Computed values

* tetragonal BiOBr (P4/nmm, tetragonal): r2SCAN0 (remark: the highest polar mode's) frequency of the q = 0 transverse optical mode 502 cm^-1
* diamond-cubic Ge (Fd-3m): r2SCAN0 frequency of the q = 0 transverse optical mode 312 cm^-1, LO(Γ) frequency 312 cm^-1 [observed: zone-centre TO phonon = 300.7 cm⁻¹ (diamond structure, 300 K, Raman line, Raman scattering), zone-centre LO phonon = 37 meV, or 298 cm⁻¹ (p-type)]
* 2H-WSe2: r2SCAN+D4 (remark: the highest polar mode's) frequency of the q = 0 transverse optical mode 308 cm^-1
* TlCl (Pm-3m): r2SCAN+D3 (remark: D3 may have made this false) frequency of the q = 0 transverse optical mode 54.9 cm^-1 [observed: zone-centre TO phonon = 60.4 cm⁻¹ (low temperature)]
* cubic Cu3N: AM05 (remark: the highest polar mode's) frequency of the q = 0 transverse optical mode 671 cm^-1
* β-K2SO4: HSEsol (remark: the highest polar mode's) frequency of the q = 0 transverse optical mode 1206 cm^-1
* zinc-blende BN: PBE frequency of the q = 0 transverse optical mode 1027 cm^-1 [observed: zone-centre TO phonon = 1054.7 cm⁻¹ (cubic, zero-pressure intercept of linear pressure fit, Raman spectroscopy)]
* rock-salt CdO: PBE+D3 frequency of the q = 0 transverse optical mode 249 cm^-1 [observed: zone-centre TO phonon = 32.5 meV]
* ZnAl2O4 spinel (Fd-3m): RPBE (remark: the highest polar mode's) frequency of the q = 0 transverse optical mode 606 cm^-1
* cubic ZrO2 (Fm-3m): optB88-vdW frequency of the q = 0 transverse optical mode 238 cm^-1 [observed: zone-centre TO phonon = 354 cm⁻¹ (fluorite)]
* zinc-blende CuI: r2SCAN+D4 frequency of the q = 0 transverse optical mode 136 cm^-1 [observed: zone-centre TO phonon = 133 cm⁻¹ (zincblende, 40 K)]
* rock-salt MnO (Fm-3m, cubic): revTPSS (remark: the mean of the levels into which its lower symmetry splits it) frequency of the q = 0 transverse optical mode 205 cm^-1 [observed: zone-centre TO phonon = 270 cm⁻¹ (reflectance)]